DFT results

Crystal & Symmetry & Method & Shear modulus [GPa] & E [GPa] \\
\hline
TiAl2 & P6/mmm & r²SCAN & 59 & 151 \\
NaYHg$_{2}$O$_{4}$ & C2/m & r²SCAN & 23 & 60 \\
NaCaGa$_{2}$Sn$_{2}$ & P6$_{3}$/mmc & r²SCAN & 21 & 52 \\
HfReC$_{2}$ & P6$_{3}$/mmc & GGA-PBE & 123 & 325 \\